With DFT-HSE06, we obtain for rock-salt ScSe (space group #225) (remark: doubtful: it includes the strain energy of another functional's geometry) a total energy with respect to the P63/mmc structure of 42.79 meV per atom.